Within r2SCAN, Ni2In-type BaF₂ (under 16 GPa) is found to have a harmonic average of the effective mass of holes over crystal directions of 1.956 m₀ and a 50th-percentile optical transition energy of 14.27 eV.

CuZnHgBSe₄ [I4̄] was studied in mBEEF, where its harmonic average of the effective mass of holes over crystal directions equals 0.266 m₀.

Hg₂Be₃Se₃Te₂ [Cm] (+1% [010] uniaxial strain) was studied in PBEsol, where its harmonic average of the effective mass of holes over crystal directions equals 0.373 m₀, its E_strained − E_unstrained equals 0.478 meV atom⁻¹ and its uniaxial tensile stress (negative in compression) equals 0.672 GPa.

CaSnTeO₆ [P312] was studied in mBJ, where its harmonic average of the effective mass of holes over crystal directions equals 4.526 m₀.

LiSb3O4Cl2 [Amm2] was studied in r2SCAN, where its harmonic average of the effective mass of holes over crystal directions equals 0.900 m₀, its arithmetic mean of the Voigt and Reuss shear moduli equals 26.97 GPa, its modulus of elasticity (Hill average) equals 69.93 GPa, its ν_H equals 0.296 and its longitudinal acoustic velocity (polycrystalline average) equals 4.277 km s⁻¹.

X2-Y₂SiO₅ [C2/c] (+0.5% biaxial strain parallel to (010)) was studied in r2SCAN (remark: doubtful), where its harmonic average of the effective mass of holes over crystal directions equals 2.077 m₀.

Ag₃TiF₇ [R3m] was studied in revTPSS (remark: doubtful), where its harmonic average of the effective mass of holes over crystal directions equals 3.332 m₀.

Within PBEsol, Rb₂LaReN₄ [I4̄] (using the K₂LaReN₄ cell parameters) (remark: doubtful) is found to have a harmonic average of the effective mass of holes over crystal directions of 2.485 m₀.

Rh₄P₄Se₃S [R3] was studied in SCAN, where its harmonic average of the effective mass of holes over crystal directions equals 0.383 m₀.

Within rVV10, C₁₀H₁₂P₂O₄ [P1̄] (under 1 GPa) is found to have a harmonic average of the effective mass of holes over crystal directions of 1.923 m₀.

Cs₂PbF₂Br₄ [I4/mmm] was studied in PBEsol+D3 (remark: doubtful), where its harmonic average of the effective mass of holes over crystal directions equals 0.938 m₀.

Within rev-vdW-DF2, CdHg₂S₂Se [C2] is found to have a harmonic average of the effective mass of holes over crystal directions of 0.733 m₀.

MgHgCd₂Te₄ [R3m] (using the MgHgZn₂Te₄ cell parameters) was studied in PBEsol, where its harmonic average of the effective mass of holes over crystal directions equals 0.149 m₀.

Within rev-vdW-DF2, C₄H₁₁NO₂Te [Pmn2₁] is found to have a harmonic average of the effective mass of holes over crystal directions of 1.525 m₀.

Within LDA, Cs2Na2Mg4Sb3As [I4mm] is found to have a harmonic average of the effective mass of holes over crystal directions of 0.473 m₀.

InS [Pnnm] (+0.5% [001] uniaxial strain) was studied in PBEsol+D3(BJ), where its harmonic average of the effective mass of holes over crystal directions equals 0.648 m₀.